Simulation summary

[HSE06@PBE] Ge4Si(100) surface in C2/m, 11.5 Å film, hydrogen-capped: ionization potential (IP) = 4.9 eV
[GLLB-SC] SnZnSSe in P3m1, sheet, 3 layers (remark: doubtful: the cells may differ in a second way, such as a distortion that only some of them made, so their differences needn't come from the stated change): me* = 0.49 m_0
[HSE12] HfZr2TiS8, sheet: ionization potential (IP) = 7.1 eV
[HSE06] ZnSn2 in Fm-3m, Hg substituting for Zn, 1 in 8 (remark: doubtful): mean density of states in a window of roughly ±0.4 eV centred on EF = 0.285 states/eV per atom
[r2SCAN] MgMoF5 in C2/c, Sc replacing Mg, 1 in 4 (remark: not the ground state): ΔE_sub = -0.3 eV
[LAK] Y2VIr3 in R-3m: mean density of states in a window of roughly ±0.4 eV centred on EF = 0.550 states/eV per atom
[PBEsol+SOC] U2O2Te(101) surface in I4/mmm, 7.4 Å film (remark: doubtful): computed band gap Eg = 0.0 eV
[PBEsol] MnFe3 in P63/mmc, Cr replacing Fe, 1 in 18: a-axis length = 4.882 Å, c-axis length = 3.876 Å, ⟨d⟩ from the doped site to its 12 NNs = 2.430 Å, per-atom volume change ΔV/V0 = -0.016 %
[r2SCAN] AgAuTe in C2/m (remark: doubtful: it relaxed to a cell whose proportions differ from the given one's by over 8%): formation energy from the elements = -0.1 eV per atom
[PET-OMat-S (machine-learned potential)] Pd3Ni3AgAu2In6 in R3: formation energy from the elements = -0.3 eV per atom
[optPBE-vdW] Ga7As3Sb4 in Cm, neutral Sb on the Ga site (site 4 of 7), 42-atom cell, from the pure elements (remark: doubtful: it includes the strain energy of another functional's geometry): ΔEf = 1.9 eV
[r2SCAN] KAsF6 in R-3m, (11-20) surface, 7.5 Å film: specific surface energy = 0.1 J/m²
[vdW-DF3-opt1] Cd2HgS2Te(100) surface in I-4m2, 6.5 Å film (remark: doubtful: it includes the strain energy of another functional's geometry): specific surface energy = 0.4 J/m²
[PET-OMAD-S (machine-learned potential)] In2Al3P4As in Imm2: formation energy from the elements = -0.4 eV per atom
[LDA] LaBi2Sc3O9 in Cm: me* = 0.96 m_0
[r2SCAN] PtPdGe4 in R-3m, Au substituting for Pt, 1 in 4: mean density of states in a window of roughly ±0.4 eV centred on EF = 0.405 states/eV per atom
[HSE06] AgIn4Bi in Pm, Pb substituting for In (site 3 of 4), 25% Pb: mean density of states in a window of roughly ±0.4 eV centred on EF = 0.396 states/eV per atom
[SevenNet-l3i5 (machine-learned potential)] La3Cu in P4/mmm (remark: doubtful: it relaxed to a cell whose proportions differ from the given one's by over 8%): lowest zone-center optical phonon frequency (negative if imaginary) = 35.05 cm^-1
[HSE06] Mg3Pd(11-20) surface in P63/mmc, 6.9 Å film: computed band gap Eg = 0.0 eV
[SevenNet-l3i5 (machine-learned potential)] KIrS2 in R3m, (11-20) surface, 5.5 Å film: specific surface energy = 0.6 J/m²
[SevenNet-l3i5 (machine-learned potential)] orthorhombic ruthenium diboride, vanadium replacing Ru, 1 in 8: ΔE_sub = 0.0 eV
[PBEsol] Y4N2Te3 in C2/m (remark: without LO-TO splitting): highest optical phonon frequency at Γ = 627 cm^-1
[r2SCAN+rVV10] mercuric cyanamide (HgCN2) in P21/c: computed max. energy gap near EF = 2.089 eV, computed energy separation between the highest filled and lowest empty states = 2.089 eV
[B3LYP] GaAl4N5 in I4/m, Pb replacing Ga, 1 in 4 (remark: doubtful: the moment doesn't fit the electron count, so bands are partly filled on this k-mesh): computed max. energy gap near EF = 2.244 eV, computed energy separation between the highest filled and lowest empty states = 0.000 eV, net magnetic moment of the simulation cell (spin only) = 0.500 μB, largest local spin magnetic moment μ_spin = 0.162 μB
[AK13] Pb4Zr3TiO12 in Cm: computed max. energy gap near EF = 3.554 eV, computed energy separation between the highest filled and lowest empty states = 3.554 eV
[PET-OMat-S (machine-learned potential)] ScInS2 in P63/mmc: Hill shear modulus = 26.02 GPa, polycrystalline Young's modulus (Hill) = 66.08 GPa, elastic modulus C11 = 85.01 GPa, elastic modulus C12 = 26.27 GPa, elastic modulus C13 = 27.83 GPa, elastic modulus C33 = 98.08 GPa
[HSE06] HfPd4Al3(11-20) surface in R-3m, 11.0 Å film: mean density of states in a window of roughly ±0.2 eV centred on EF = 0.367 states/eV per atom
[SevenNet-l3i5+D3(BJ) (machine-learned potential)] CsMo3Te3(10-10) surface in P63/m, 8.7 Å film: specific surface energy = 0.2 J/m²
[PBEsol] CsKAgSb(110) surface in Ama2, 5.1 Å film: ionization potential (IP) = 2.3 eV
[mBEEF] Fr2Zn2Te3(010) surface in C2/m, 8.9 Å film (remark: doubtful: the cells may differ in a second way, such as a distortion that only some of them made, so their differences needn't come from the stated change): ionization potential (IP) = 4.7 eV
[r2SCAN] Co4BC in Fdd2 (remark: doubtful: the cell and its end members may not have kept one structure): mixing energy relative to Co2C and Co2B in the Pnnm structure = 54.22 meV per atom
[r2SCAN] CaRuCoAs2(100) surface in I-4m2, 7.9 Å film: work function φ = 4.2 eV